DFT results

At the PBEsol level, PbGe3Se4 (Cm) shows a lattice constant a of 11.51 Å, a lattice constant b of 8.064 Å, a lattice constant c of 4.075 Å, a density of 6.510 g/cm³, a mean distance to the nearest neighbour of 2.694 Å and a β of the conventional cell of 91.06 °.
At the SevenNet-l3i5 (machine-learned potential) level, ZrTiPb2O6 (P4/mmm) shows a volume of 13.7 Å³/atom.